DFT results

## In2IrRh (P4/mmm, No. 123)
DFT (r2SCAN) results
Vzz at the Ir nucleus: -2.07 ×10²¹ V/m²
asymmetry parameter of the electric field gradient at Ir: 0.00
absolute value of the nuclear quadrupole coupling constant of iridium: 40.9 MHz
highest Ir NQR frequency: 20.4 MHz

## Aurivillius-phase barium bismuth niobate, electrons
HSE06 with spin–orbit coupling results
Seebeck coefficient α for a doping density of 1e+18/cm³ at 900 K: -682 uV/K
Seebeck coefficient α for a doping density of 1e+19/cm³ at 900 K: -484 uV/K
Seebeck coefficient α for a doping density of 1e+20/cm³ at 900 K: -290 uV/K
Seebeck coefficient α for a doping density of 1e+21/cm³ at 900 K: -111 uV/K